Boltzmann equation in r2SCAN+U gives rhombohedral ZnCrTi(PO4)3 [R3c, no. 161] a share of the lattice thermal conductivity that is tunnelling between modes at 300 K by the Boltzmann equation in r2SCAN+U of 35.33 % and a mean width of the phonons, as a share of their frequency, at 300 K by the Boltzmann equation in r2SCAN+U of 3.36 %.

Boltzmann equation in r2SCAN+U gives tetragonal FeCrTeO6 [P4_2nm, no. 102] a share of the lattice thermal conductivity that is tunnelling between modes at 300 K by the Boltzmann equation in r2SCAN+U of 1.35 % and a mean width of the phonons, as a share of their frequency, in r2SCAN+U at 300 K of 0.8 %.

Boltzmann equation in r2SCAN+U predicts that triclinic ZnV4(PO4)6 [P-1, no. 2] has a share of the lattice thermal conductivity that is tunnelling between modes at 300 K by the Boltzmann equation in r2SCAN+U of 20.72 % and a mean width of the phonons, as a share of their frequency, at 300 K by the Boltzmann equation in r2SCAN+U of 2.38 %.

Boltzmann equation in r2SCAN+U gives triclinic MnTaO4 [P-1, no. 2] a share of the lattice thermal conductivity that is tunnelling between modes at 300 K by the Boltzmann equation in r2SCAN+U of 4.29 % and a mean width of the phonons, as a share of their frequency, at 300 K by the Boltzmann equation in r2SCAN+U of 1.57 %.

Boltzmann equation in r2SCAN+U gives MoF3 [R-3c] a share of the lattice thermal conductivity that is tunnelling between modes at 300 K by the Boltzmann equation in r2SCAN+U of 4.47 % and a mean width of the phonons, as a share of their frequency, in r2SCAN+U at 300 K of 2.4 %.

Boltzmann equation in r2SCAN+U predicts that ordered inverse spinel manganese orthotitanate has a share of the lattice thermal conductivity that is tunnelling between modes at 300 K by the Boltzmann equation in r2SCAN+U of 9.69 % and a mean width of the phonons, as a share of their frequency, at 300 K by the Boltzmann equation in r2SCAN+U of 3.10 %.

Boltzmann equation in r2SCAN+U predicts that orthorhombic BaY2NiO5 [Immm, no. 71] has a share of the lattice thermal conductivity that is tunnelling between modes at 300 K by the Boltzmann equation in r2SCAN+U of 14.84 % and a mean width of the phonons, as a share of their frequency, at 300 K by the Boltzmann equation in r2SCAN+U of 4.45 %.

Boltzmann equation in r2SCAN+U predicts that Mn2GeO4 [Pnma] has a share of the lattice thermal conductivity that is tunnelling between modes at 300 K by the Boltzmann equation in r2SCAN+U of 12.64 % and a mean width of the phonons, as a share of their frequency, at 300 K by the Boltzmann equation in r2SCAN+U of 3.35 %.

Boltzmann equation in r2SCAN+U gives monoclinic CuMnO2 a share of the lattice thermal conductivity that is tunnelling between modes at 300 K by the Boltzmann equation in r2SCAN+U of 0.56 % and a mean width of the phonons, as a share of their frequency, at 300 K by the Boltzmann equation in r2SCAN+U of 1.93 %.

Boltzmann equation in r2SCAN+U gives RaMn2O(AsO4)2 [C2] a share of the lattice thermal conductivity that is tunnelling between modes at 300 K by the Boltzmann equation in r2SCAN+U of 6.79 % and a mean width of the phonons, as a share of their frequency, at 300 K by the Boltzmann equation in r2SCAN+U of 1.89 %.

Boltzmann equation in r2SCAN+U predicts that triclinic Cu5O2(AsO4)2 [P-1, no. 2] has a share of the lattice thermal conductivity that is tunnelling between modes at 300 K by the Boltzmann equation in r2SCAN+U of 18.00 % and a mean width of the phonons, as a share of their frequency, at 300 K by the Boltzmann equation in r2SCAN+U of 4.00 %.

Boltzmann equation in r2SCAN+U gives orthorhombic Co2Mn3O8 [Pmn2_1, no. 31] a share of the lattice thermal conductivity that is tunnelling between modes at 300 K by the Boltzmann equation in r2SCAN+U of 1.67 % and a mean width of the phonons, as a share of their frequency, at 300 K by the Boltzmann equation in r2SCAN+U of 0.81 %.

Boltzmann equation in r2SCAN+U predicts that trigonal Ni4Nb2O9 [P-3c1, no. 165] has a share of the lattice thermal conductivity that is tunnelling between modes at 300 K by the Boltzmann equation in r2SCAN+U of 7.71 % and a mean width of the phonons, as a share of their frequency, at 300 K by the Boltzmann equation in r2SCAN+U of 2.34 %.

Boltzmann equation in r2SCAN+U gives orthorhombic MnPt3O6 [Cmmm, no. 65] a share of the lattice thermal conductivity that is tunnelling between modes at 300 K by the Boltzmann equation in r2SCAN+U of 0.54 % and a mean width of the phonons, as a share of their frequency, at 300 K by the Boltzmann equation in r2SCAN+U of 0.77 %.

Boltzmann equation in r2SCAN+U predicts that pyrochlore Lu2Mn2O7 has a share of the lattice thermal conductivity that is tunnelling between modes at 300 K by the Boltzmann equation in r2SCAN+U of 13.27 % and a mean width of the phonons, as a share of their frequency, at 300 K by the Boltzmann equation in r2SCAN+U of 3.00 %.

Boltzmann equation in r2SCAN+U gives triclinic NiVO3 [P-1, no. 2] a share of the lattice thermal conductivity that is tunnelling between modes at 300 K by the Boltzmann equation in r2SCAN+U of 3.26 % and a mean width of the phonons, as a share of their frequency, at 300 K by the Boltzmann equation in r2SCAN+U of 1.83 %.

Boltzmann equation in r2SCAN+U predicts that triclinic copper(II) titanate (CuTiO3) [P-1, no. 2] has a share of the lattice thermal conductivity that is tunnelling between modes at 300 K by the Boltzmann equation in r2SCAN+U of 7.00 % and a mean width of the phonons, as a share of their frequency, in r2SCAN+U at 300 K of 2.5 %.

Boltzmann equation in r2SCAN+U gives rhombohedral Mg2VSbO6 [R3, no. 146] a share of the lattice thermal conductivity that is tunnelling between modes at 300 K by the Boltzmann equation in r2SCAN+U of 3.00 % and a mean width of the phonons, as a share of their frequency, in r2SCAN+U at 300 K of 1.1 %.

Boltzmann equation in r2SCAN+U predicts that rhombohedral copper sesquioxide (Cu2O3) [R-3c, no. 167] has a share of the lattice thermal conductivity that is tunnelling between modes at 300 K by the Boltzmann equation in r2SCAN+U of 1.00 % and a mean width of the phonons, as a share of their frequency, in r2SCAN+U at 300 K of 0.8 %.

Boltzmann equation in r2SCAN+U predicts that tetragonal Li2VF6 [P4_2/mnm, no. 136] has a share of the lattice thermal conductivity that is tunnelling between modes at 300 K by the Boltzmann equation in r2SCAN+U of 19.50 % and a mean width of the phonons, as a share of their frequency, at 300 K by the Boltzmann equation in r2SCAN+U of 6.50 %.

Boltzmann equation in r2SCAN+U gives trigonal Li2BaMnV2O8 [P-3, no. 147] a share of the lattice thermal conductivity that is tunnelling between modes at 300 K by the Boltzmann equation in r2SCAN+U of 10.62 % and a mean width of the phonons, as a share of their frequency, at 300 K by the Boltzmann equation in r2SCAN+U of 2.27 %.

Boltzmann equation in r2SCAN+U predicts that tetragonal PtVO4 [I4_1md, no. 109] has a share of the lattice thermal conductivity that is tunnelling between modes at 300 K by the Boltzmann equation in r2SCAN+U of 1.77 % and a mean width of the phonons, as a share of their frequency, at 300 K by the Boltzmann equation in r2SCAN+U of 0.95 %.

Boltzmann equation in r2SCAN+U predicts that LiNiSbO4 [Imma] has a share of the lattice thermal conductivity that is tunnelling between modes at 300 K by the Boltzmann equation in r2SCAN+U of 1.94 % and a mean width of the phonons, as a share of their frequency, at 300 K by the Boltzmann equation in r2SCAN+U of 1.02 %.

Boltzmann equation in r2SCAN+U gives α-copper(II) orthovanadate a share of the lattice thermal conductivity that is tunnelling between modes at 300 K by the Boltzmann equation in r2SCAN+U of 15.00 % and a mean width of the phonons, as a share of their frequency, in r2SCAN+U at 300 K of 3.9 %.